| crystal | space group | system | theory | remark | result |
|---|---|---|---|---|---|
| layered hexagonal (held flat) AlN with Mg on 12.5% of the cation sites and Zr on 12.5% of the cation sites, with the dopants filling adjacent basal planes in turn | - | stress-free, Al36Mg6Zr6N48 cell | r2SCAN+rVV10 | - | effective coordination number of nitrogen 4.7; mean bond distance of N to its bonded neighbours 2.000 Å |
| (01-12)-oriented InF3 surface | - | reaction In(tfac)2* + F* → In vacancy + InF(tfac)2(g) (tfac = trifluoroacetylacetonate) at a top In atom (originally bonded to 6 F), 1.17 nm² supercell | r2SCAN+rVV10 | not checked against measurements; a state may be metastable | desorption energy (E_des) of the etch product 4.06 eV |
| surface-bound CH3N(CH3)CHCH2 on aluminum-terminated NiAl(100) | - | - | r2SCAN+rVV10//rev-vdW-DF2 | the same calculation in rev-vdW-DF2 missed its lab check on binding energies | adsorption Gibbs free energy ΔG_ads(T, p) at T = 200 °C and p = 10 Pa, harmonic approximation -1.16 eV; adsorption Gibbs free energy ΔG_ads(T, p) at T = 300 °C and p = 10 Pa, harmonic approximation -0.86 eV; adsorption Gibbs free energy ΔG_ads(T, p) at T = 400 °C and p = 10 Pa, harmonic approximation -0.55 eV |
| Ge-site N complexed with H in the vicinity of the Ge(001)–GeO2 interface | - | in the germanium, 4.0 Å away from interface 1 | r2SCAN | one site in one model; one charge is only metastable; the same calculation in HSE06 missed its lab check | trap energy ET − EV for the 0/-1 transition, referenced to the Ge valence band 0.33 eV; trap energy ET − EV for the 0/-2 transition, referenced to the Ge valence band 0.30 eV; trap energy ET − EV for the -1/-2 transition, referenced to the Ge valence band 0.28 eV |
| the gas-phase ligand exchange MoI4 + BCl3 → MoClI3 + BCl2I | - | - | transition-state theory with Eckart tunneling on PW6B95-D3(BJ)//ωB97X-D3(BJ) | not checked against measurements | base-10 logarithm of the limiting high-pressure rate constant k∞ in cm³ molecule⁻¹ s⁻¹ at 100 °C -19.7; base-10 logarithm of the limiting high-pressure rate constant k∞ in cm³ molecule⁻¹ s⁻¹ at 200 °C -18.5; base-10 logarithm of the limiting high-pressure rate constant k∞ in cm³ molecule⁻¹ s⁻¹ at 300 °C -17.8; base-10 logarithm of the limiting high-pressure rate constant k∞ in cm³ molecule⁻¹ s⁻¹ at 400 °C -17.2 |
| a single Bi adatom at a B step (with a triangular microfacet) of Au(111) | - | - | r2SCAN+rVV10 | this method missed its lab check on metal adatoms | E_ads at the step foot (vs. free atom, negative = bound) -3.466 eV |
| 4H-SiC | P63mc | P on Si's site next to a vacancy of Si, on the hexagonal site of Si and the quasi-cubic site of Si, net spin 3 μB at charge 0 and 2 μB at charge -1, in a metastable form at charge 0 | r2SCAN | such barriers missed their lab check, and real ones can be far lower | electron capture barrier from Marcus theory (initial charge state 0) 0.98 eV; classical activation energy for hole capture at charge -1, from the CC diagram 1.18 eV; activation barrier for capture of a hole at charge -1, Marcus model 1.04 eV |
| SnF4(001) | - | reaction Sn(tfac)* + 3 F* → Sn vacancy + SnF3(tfac)(g) (tfac = trifluoroacetylacetonate) at a top Sn atom (originally bonded to 6 F), 1.65 nm² cell | RPBE//r2SCAN+rVV10 | not checked against measurements | desorption energy (E_des) of the etch product 0.94 eV |
| cleavage of the W(CO)4–pyridine dative bond in gas-phase W(CO)4(py), giving W(CO)4 + pyridine | - | py: pyridine | ωB97M-V//ωB97X-D3(BJ) | not checked against measurements | dissociation energy at 0 K 1.72 eV |
| the gas-phase reaction La(OMe)3 → La(OMe)2 + OMe | - | - | a collision-limit estimate on ωB97M-V//PBE0-D3(BJ) | not checked against measurements | log10 of an upper bound on the high-pressure rate constant in s⁻¹ at 200 °C -31.5; log10 of an upper bound on the high-pressure rate constant in s⁻¹ at 300 °C -22.8; log10 of an upper bound on the high-pressure rate constant in s⁻¹ at 400 °C -16.6 |
| adsorbate-free Rh(111) | - | band of the C-H stretch of CH3 bonded to two Rh (the lower in wavenumber of 2 such; one mode per cell) at the reacting site before the step Me* + H* → CH4 (earlier: CH4 dissociates at a bond to H), 1.0 nm² surface cell | r2SCAN+rVV10 | not checked against measurements | integrated IR absorption intensity per cell, polarised along the surface normal 1.7 km/mol |
| beta-Ga2O3 | C2/m | Sn on Ga's site next to interstitial O, charge 0, spin 1/2, on the Ga site with 6 O at a mean 2.00 Å, about C1 symmetry, nucleus: Ga with 6 O at 1.86 to 2.20 Å, 3.37 Å from the atom with the most spin | HSE06 | this charge is never the stable one; the isotropic part lacks core polarization | gallium-69 contact hyperfine constant -27.5 MHz; ⁶⁹Ga anisotropic hyperfine parameter b (A∥ = a + 2b) 0.65 MHz |